Simulation summary

Formula; Case; Method; Remark; Result
S at the coincidence interface of Mo(110) with bcc Ta(110); most stable site, one solute atom per 0.63 nm², matched at 9:8 surface cells, rotated by 19.5°, Ta strained by 1.1% and 1.1%; r2SCAN; "an idealized interface, with no sites tried inside the Ta; an atom of the conductor has entered the other material"; "shortest S-Mo distance from the solute 2.46 angstrom; shortest S-Ta distance from the solute 2.49 angstrom; net Bader charge of the S solute -1.37 e; atomic volume of the S solute (Voronoi) 14.6 Å^3"
interfacial S at coincident Mo(001)/TiN(001); minimum-energy site, areal solute density 1/0.79 nm⁻², commensurate 8:9 surface cells, θ = 45°, ε(TiN) = -0.7%, -0.7%; r2SCAN; an idealized interface, with no sites tried inside the TiN; "shortest S-Mo distance from the solute 2.66 angstrom; shortest S-Ti distance from the solute 2.66 angstrom; shortest S-N distance from the solute 3.30 angstrom; net Bader charge of the S solute -1.18 e; atomic volume of the S solute (Voronoi) 16.1 Å^3"
S at the Σ3 (112)[1-10] symmetric tilt grain boundary in bcc Mo; most stable site, one solute atom per 0.73 nm²; r2SCAN; -; "shortest S-Mo distance from the solute 2.55 angstrom; net Bader charge of the S solute -1.08 e; atomic volume of the S solute (Voronoi) 15.3 Å^3"